Calculated properties

In2Al2PN3 (P3m1)
functional: PBEsol
mean atomic volume: 15 Å3/atom

MnAlSi (I4/mmm), in the MnGaSi lattice
functional: HSE12s
electronic DOS in a window of about ±0.2 eV centered on the Fermi energy: 0.192 states/eV per atom

Cs4Br2IClF4 (Amm2)
functional: LDA
remark: doubtful
hole effective mass (harmonic mean over directions): 2.199 m₀

MgBiSbF12 (P1)
functional: r2SCAN+rVV10
ΔEf: -2.6 eV/atom

Sr3CaAg8 (Cm)
functional: r2SCAN
ΔEf: -0.3 eV/atom

Y3InN (Pm-3m), (001) biaxial strain, ε = +2.25%
functional: HSE06
lowest optical phonon frequency at Γ (imaginary shown as negative): 104.9 cm⁻¹

In3Ga4PAs6 (Cm)
functional: r2SCAN
mean atomic volume: 25 Å3/atom

CsRb2GaF6 (P-1)
functional: MS0
calculated electronic band gap: 6.6 eV